Computed values

rhombohedral Ir12Ba7B12 [No. 166] was studied in r2SCAN meta-GGA, where its 11 component of the elastic stiffness tensor in Voigt notation equals 163 GPa, its 12 component of the elastic stiffness tensor in Voigt notation equals 95.6 GPa, its 13 component of the elastic stiffness tensor in Voigt notation equals 76.7 GPa, its 33 component of the elastic stiffness tensor in Voigt notation equals 222 GPa, its 44 component of the elastic stiffness tensor in Voigt notation equals 63.2 GPa and its 14 component of the elastic stiffness tensor in Voigt notation equals 18.9 GPa.
hexagonal Ba3Na3SbAs2 [No. 189] was studied in r2SCAN+rVV10, where its electron effective mass in the ab plane equals 0.87 m₀ and its effective mass of electrons along the crystallographic c axis equals 0.19 m₀.
triclinic UPbLi2Br8 [No. 2] was studied in r2SCAN+U shifted to the HSE06 gap, where its n(0) equals 1.87, its ε_inf equals 3.50, its real part of the complex refractive index at 589 nm equals 1.92, its optical birefringence (λ → ∞) equals 0.086, its birefringence at 589 nm equals 0.103 and its V_d equals 21.
Within r2SCAN meta-GGA, tetragonal AlZnV4 [No. 123] is found to have a Re ε_r at 633 nm wavelength of 5.8 and an Im(ε) at 633 nm of 28.
K2AcBiTe4 [P2/m] was studied in r2SCAN+rVV10, where its number of electrons in occupied 5f states per Ac atom equals 0.4, its centre of gravity of the occupied Ac 5f states with respect to the top of the valence band equals -2.04 eV, its number of electrons in occupied 5s states per Te atom equals 1.8, its centre of gravity of the occupied Te 5s states with respect to the top of the valence band equals -9.58 eV, its number of electrons in occupied 5p states per Te atom equals 4.7 and its centre of gravity of the occupied Te 5p states with respect to the top of the valence band equals -1.11 eV.
Within r2SCAN meta-GGA, monoclinic Cr2Ag2GeS6 [No. 12] is found to have a mean combined spin moment of each Cr atom and the polarization it induces of 2.92 μB.
Within r2SCAN shifted to the HSE06 gap, scheelite HfGeO4 is found to have a RI at 589 nm (polarization ⊥ c) of 2.04 and a refractive index at 589 nm for light polarized along c of 1.99.
Within r2SCAN meta-GGA, AgCoSe2 [R-3m] is found to have a ⟨q_Bader⟩(Ag) of 0.23 e, a ⟨q_Bader⟩(Co) of 0.62 e and a ⟨q_Bader⟩(Se) of -0.42 e.